tetragonal CaO4Ru (I41/a) by r2SCAN (remark: not the ground state) -> largest spin moment on one atom 1.113 μB
orthorhombic C6H2Br2N2O (P212121), P = 4 GPa by rVV10 (remark: doubtful) -> hole mass (harmonic mean over directions) 4.667 m_e
orthorhombic Mn5Ni7 (Cmmm) by PBEsol (remark: doubtful; without LO-TO splitting) -> highest zone-center phonon 315 cm-1
orthorhombic Ba2CuGa4Ir (Amm2) by r2SCAN -> formation energy -0.5 eV/atom
CuZrP2 (P4/nmm), at 1.5 GPa by r2SCAN+D3(BJ)-ATM -> density of states within about 0.2 eV of the Fermi level 0.307 states/eV per atom
rhombohedral Cu3Pt5 (R-3m) by MACE-MPA-0 (machine-learned potential) -> shear modulus (Hill average) 73.60 GPa, Young's modulus (Hill average) 198.1 GPa, elastic constant C11 347.4 GPa, elastic constant C12 170.1 GPa, elastic constant C13 143.3 GPa, elastic constant C33 321.4 GPa
cubic MnMoRuZn (F-43m), lattice parameters set to MoMnFeZn values by TM -> magnetic moment 0.2 μB/atom
trigonal Ag2As4Ca3Sn2 (P-3m1) by r2SCAN+rVV10 -> density 5.223 g/cm³, mean distance to the nearest neighbour 2.791 Å, lattice constant a 4.328 Å, lattice constant c 17.11 Å, mean distance from the As site to its first shell of neighbours 2.803 Å
tetragonal Hf4N4Ta (I4/m) by HISS (remark: without LO-TO splitting) -> highest zone-center phonon 593 cm-1
tetragonal NiPRh (P4/nmm) by PBEsol -> volume 12 Å³/atom
La2Ru2GaSi (P4mm) by PET-OMat-S (machine-learned potential) -> lowest optical phonon at the zone centre (negative if imaginary) 80.72 cm⁻¹
hexagonal CuNiP2Sr2 (P-6m2) by MS0 -> volume 20 Å³/atom
rhombohedral BiNbO6Pb2 (R3) by rev-vdW-DF2 -> formation energy -1.9 eV/atom
tetragonal As2Ba5OTe (P4/mmm) by HSE06 -> volume 36 Å³/atom
KBaP (F-43m), -2.4% biaxial strain in the (110) plane by QSGW -> computed band gap 2.3 eV
RhCu7 (P2/m) by BEEF-vdW -> density of states within about 0.2 eV of the Fermi level 0.489 states/eV per atom